Calculated properties

BaCuScTe<sub>3</sub>(130) slab in Cmcm, #63, terminated by Cu over Ba by r2SCAN+rVV10 -> tensile surface stress averaged over directions 0.6 N/m
Mg2In2Se5 in P-3m1, Al on Mg's site, in the growth that favours it most by r2SCAN+rVV10 with HSE06 band edges -> formation energy with Fermi level at valence band top (charge +1) -1.03 eV, formation energy with Fermi level at valence band top (charge 0) 0.40 eV